With optB88-vdW//rev-vdW-DF2, we obtain for the dissociation of adsorbed MoO₂Br₂ into adsorbed MoOBr₂ and O on H-precovered Mo(321) (10.8 H atoms per nm²) (supercell area of 1.11 nm²) (remark: the same calculation in rev-vdW-DF2 missed its lab check on clean surfaces' barriers; further bonds break past the saddle) an ETS − E(gas-phase reactant) of -4.29 eV and a change in transition-state energy from the clean surface, with both energies relative to the gas of 1.87 eV. With r²SCAN+rVV10//rev-vdW-DF2, we obtain for N₂H₄* → NH₂NH* + H* on EtCp-precovered Ru(101̄5) (1.8 EtCp/nm²) (supercell area of 1.69 nm²) (remark: the same calculation in rev-vdW-DF2 missed its lab check on clean surfaces' barriers; any barrier to entering the layer is left out) an ETS − E(gas-phase reactant) of -0.91 eV.